Calculations on CdSe in Fm-3m (+2% biaxial strain in the (001) plane, other dimensions held) with DFT-PBEsol yield a resistivity–mean free path product in the basal plane of 53.29 10⁻¹⁶ Ω m², a c-axis resistivity scaling figure of merit (ρ_0λ) of 34.78 10⁻¹⁶ Ω m², a strain energy per atom of 8.599 meV atom⁻¹ and an average in-plane normal stress (+ tensile, − compressive) of 2.926 GPa.
With PET-OMat-S (machine-learned potential), we obtain for Ni7PdSi4 in I-42m (remark: without LO-TO splitting) a highest optical phonon frequency at Γ of 412 cm^-1.